Calculated properties

[ωB97M-V/SMD//B3LYP-D4] first transition state in the aqueous oxidation of the Ge-Te bond of GeH2(OH)-TeGeH3 (a cluster model of GeTe) by H2O2, 3 further explicit waters, etchant at 1 mol/L, multistep oxidation; at this point: Te-O forms, O-O breaks and H transfer (remark: probably too high, as this functional overestimates saddles with a long O-O bond): Wiberg bond index of the Ge–Te bond to the leaving group = 0.96, IAO atomic charge at the Ge centre = 0.76 e, intrinsic atomic orbital (IAO) charge of the departing tellurium = 0.04 e